First-principles data

BeTe(001) covered by Pt was studied in r2SCAN, where its interfacial energy σ equals -0.762 J/m².
Pt on ZnSe(001) was studied in r2SCAN, where its interfacial energy σ equals 0.757 J/m².
NiSi on BeTe(110) was studied in r2SCAN, where its interfacial energy σ equals 1.53 J/m².
the Ag/Cu metal–metal heterointerface was studied in r2SCAN, where its interfacial energy γ equals 0.433 J/m² and its ideal work of adhesion equals 2.04 J/m².
Within r2SCAN, ErSi on GaP(110) is found to have an interfacial energy σ of -0.892 J/m².
Within r2SCAN, Tb on BAs(001) is found to have an interfacial energy σ of -1.53 J/m².
MoSi2 on BP(110) was studied in r2SCAN, where its interfacial energy σ equals 2.18 J/m².
ZnS(001) covered by Cr was studied in r2SCAN, where its interfacial energy σ equals 1.63 J/m².
ZnS(001) covered by CoSi2 was studied in r2SCAN, where its interfacial energy σ equals 1.18 J/m².
CdSe(0001) covered by Ho was studied in r2SCAN, where its interfacial energy σ equals -2.50 J/m².
Within r2SCAN, Cd on BeTe(110) is found to have an interfacial energy σ of 0.206 J/m².
Within r2SCAN, CdSe(0001) covered by Mg is found to have an interfacial energy σ of -1.32 J/m².
Within r2SCAN, Si(001) covered by PtGe2 is found to have an interfacial energy σ of 0.454 J/m².
Within r2SCAN, Si(110) covered by In is found to have an interfacial energy σ of 0.597 J/m².
Within r2SCAN, Ga2AsSb(110) covered by NiAs is found to have an interfacial energy σ of 0.415 J/m².
CdS(10-10) covered by Ni2Si was studied in r2SCAN, where its interfacial energy σ equals 1.73 J/m².